PtPdGe2 (platinum palladium germanide) (No. 11), (010) facet, slab thickness = 7.3 Å by PW91 => density of states within about 0.2 eV of the Fermi level 0.392 states/eV per atom
alpha-MoO3 (Pnma), sheet, 2 layers by PBE => ionization energy 8.44 eV; vs measured: MoO3 (Pnma): ionisation energy 9.5 eV
La2H5 (lanthanum hydride) (No. 141), point defect v(La)⁰, in the lanthanum-rich limit, using a cell of 28 atoms by MACE-MPA-0 (machine-learned potential) => defect formation energy 2.86 eV
wurtzite CdTe (P63mc), (11-20) surface, 9.4 Å film by PBE => ionization energy 5.44 eV; vs measured: CdTe (F-43m): ionisation energy 5.8 eV
PtAu (P-6m2), (11-20) surface, 7.0 Å film by EAM (force field) => surface energy 1.59 J/m2
Sn3N4 (tin nitride) (No. 220) by PBEsol => bulk modulus 77 GPa; vs measured: Sn3N4 (γ, spinel, Fd-3m): bulk modulus 149 GPa (equation of state)
Cu3SSe2 (No. 63), point defect Cl(Se), 1/12 substitution by PBE => lattice constant a 3.847 Å, lattice constant b 6.923 Å, lattice constant c 17.24 Å, mean distance from the doped site to its 4 nearest neighbours 2.548 Å, change in volume per atom 0.577 %
Pd2Se2TeS (P21) by PBE (remark: doubtful: it relaxed to a cell whose proportions differ from the given one's by over 8%) => volume 26.3 Å³/atom
Ta2Mo2CN3 (No. 156) by r2SCAN => density of states within about 0.4 eV of the Fermi level 0.353 states/eV per atom
AuCu4Al5 intermetallic (No. 8), (010) facet, slab thickness = 8.2 Å by PBEsol => work function 4.78 eV
alpha-Ge (110) surface, film thickness: 6.0 Å, termination: H by PBEsol => surface energy relative to the bulk and H2 molecules 0.366 J/m²
ordered Cs0.75K0.125Rb0.125Br0.5I0.5 (No. 12) by PBEsol => volume 48.3 Å³/atom
Fe2Ni2AuCu intermetallic (No. 6) by PBE => energy of formation 0.09 eV/atom
InGaS3 (indium gallium sulfide) (No. 155) by PET-MAD-S 1.6 (machine-learned potential) => elastic constant C44 18.51 GPa, Poisson's ratio (Hill average) 0.364, longitudinal speed of sound in a polycrystal 5.160 km/s, transverse speed of sound in a polycrystal 2.389 km/s, elastic Debye temperature 294.3 K
PdNi6AgIn4 intermetallic (No. 25) by PBE => lattice constant a 4.432 Å, lattice constant b 5.185 Å, lattice constant c 8.868 Å, density 8.357 g/cm³, mean distance to the nearest neighbour 2.569 Å, mean distance from Ni to its 10 nearest neighbours 2.614 Å
ordered Ta0.5Nb0.5As0.5P0.5 (No. 44) by PET-MAD-S 1.6 (machine-learned potential) => shear modulus (Hill average) 97.21 GPa, Young's modulus (Hill average) 243.3 GPa